DFT results

Compound; Case; Theory; Remark; Result
Ag(111) surface, no adsorbates or surface termination groups; reaction WCl5 → WCl4* + Cl* (dissociative adsorption), A = 1.15 nm² per surface cell; rev-vdW-DF2//r2SCAN+rVV10; not checked against measurements; "adsorption energy of the reactant before it reacts (negative values mean binding) -1.25 eV; product energy referenced to the separated reactants -1.07 eV; energy of the product at the best site found, relative to the separated reactants -1.10 eV"
SiMe3Cl adsorbed on hydroxylated α-Al2O3(1-102), with 4.1 terminal OH and 4.1 bridging OH per nm²; non-dissociative adsorption, θ = 0.82 nm⁻²; r2SCAN+rVV10; at best metastable, as a reacted form is lower in r2SCAN+rVV10; "Bader charge on the adsorbate (net, positive for electron loss) 0.02 e; ΔE_vac on adsorption -0.56 eV"